Simulation summary

Task: estimate the DFT (r2SCAN) result for tetragonal ZnNi2Co in P4/mmm.
Answer: formation energy -0.10 eV atom⁻¹

Task: estimate the hybrid DFT (HSE06) result for YNi2Zn in Pmma (remark: doubtful: it includes the strain energy of another functional's geometry).
Answer: formation energy -0.38 eV atom⁻¹

Q: What does DFT (r2SCAN) give for hexagonal Sc2N in P63mc?
A: The formation energy is -1.43 eV atom⁻¹.

Q: What does DFT (LDA) give for ScNi2Ga in Fm-3m (remark: doubtful: it includes the strain energy of another functional's geometry)?
A: The formation energy is -0.62 eV atom⁻¹.

Q: What does DFT (PBEsol) give for orthorhombic CdNaRbSe2 in Cccm?
A: The formation energy is -0.92 eV atom⁻¹.

Task: estimate the DFT (PBEsol) result for orthorhombic Al8Ir2W in Immm.
Answer: formation energy -0.50 eV atom⁻¹

Task: estimate the r2SCAN+D3(BJ)+SOC result for orthorhombic RuTiSi in Pnma (remark: doubtful: it includes the strain energy of another functional's geometry).
Answer: formation energy -0.90 eV atom⁻¹

Q: What does DFT (PBEsol) give for monoclinic Sn2Ga2Y3 in C2/m?
A: The formation energy is -0.76 eV atom⁻¹.

Q: What does SevenNet-0 (machine-learned potential) give for rhombohedral CuCo4 in R-3m?
A: The formation energy is 0.03 eV atom⁻¹.

Task: estimate the SCAN result for monoclinic Tl2MgCl4 in C2/m (remark: doubtful: it includes the strain energy of another functional's geometry).
Answer: formation energy -1.57 eV atom⁻¹

Q: What does DFT (PBEsol) give for PtGaAl4 in I41/amd?
A: The formation energy is -0.48 eV atom⁻¹.

Task: estimate the DFT (PBEsol) result for rhombohedral Al2In2Sc3N7 in R-3m.
Answer: formation energy -1.18 eV atom⁻¹

Q: What does DFT (r2SCAN) give for monoclinic VMoSe2Te2 in Pm (remark: doubtful: it includes the strain energy of another functional's geometry)?
A: The formation energy is -0.52 eV atom⁻¹.

Q: What does AM05 give for monoclinic Au6Rb4Cs2Sb3As in Pm?
A: The formation energy is -0.42 eV atom⁻¹.

Q: What does r2SCAN+rVV10 give for monoclinic ScVO4 (scandium orthovanadate) in P2/c?
A: The formation energy is -3.15 eV atom⁻¹.

Q: What does DFT (LDA) give for orthorhombic WMoRh2O10 in Pmm2 (remark: doubtful: it includes the strain energy of another functional's geometry)?
A: The formation energy is -1.83 eV atom⁻¹.